Crystal  Symmetry  System  Theory  Remark  Density of states within about 0.4 eV of the Fermi level [states/eV per atom]
LaRhPF  P4/nmm  neutral La-on-Rh antisite, 32-atom cell  r2SCAN  -  0.432
CaNi2Zn3  P6/mmm  Fe_{Ni}, substitution level 1/12  HSE06  doubtful  0.363